First-principles data

We ran r²SCAN+rVV10 on the etch step *ZrF4 + HCl(g) → *ZrF4-Cl + H (on 1 O) (HCl splitting its H-Cl bond) on fluorinated monoclinic ZrO2(-111), with 18.0 F per nm² (at a site with one Zr that starts bonded to O at 1.97, O at 1.99, O at 2.24, F at 2.02, F at 2.07, F at 2.16 and F at 2.36 Å, 1.33 nm² cell) (remark: the saddle may be that of another motion; the surface is metastable, as it has a lower form) and found that its Zr-Cl distance at the transition state (a bond that the reaction forms) is 2.46 Å and its chlorine–hydrogen separation in the transition state for the bond that breaks is 2.45 Å.